DFT results

formula  space group  case  functional  result
GaInSe2  P3m1  +4.5% shear strain between [11-20] and [0001]  BEEF-vdW  ΔE vs. the undeformed cell 0.612 meV atom⁻¹; τ 0.130 GPa
K2SeS  P63mc  +4.5% biaxial strain in the (0001) plane  LDA  ΔE vs. the undeformed cell 18.48 meV atom⁻¹; average in-plane normal stress (+ tensile, − compressive) 2.170 GPa